First-principles data

MgSnSSe [R3m]; MACE-MPA-0 (machine-learned potential); enthalpy of formation: -0.83 eV/atom
Ta5VN6 [P-6]; BLYP; enthalpy of formation: -1.30 eV/atom
AgCl6Rb2Sb [Fm-3m]; DFT (PBEsol); enthalpy of formation: -1.29 eV/atom
GeSiW [I4mm]; DFT (PBE); enthalpy of formation: -0.10 eV/atom
Ge2N4Si [Imma]; DFT (PBEsol); enthalpy of formation: -0.46 eV/atom
Hg4Se5Zn [R3m]; DFT (PBE) (remark: doubtful: it includes the strain energy of another functional's geometry); enthalpy of formation: -0.27 eV/atom
Nb4CN4 [I4/m]; PET-OMat-S (machine-learned potential); enthalpy of formation: -0.80 eV/atom
O4SnZn2 [Pbam]; MACE-MPA-0 (machine-learned potential); enthalpy of formation: -1.64 eV/atom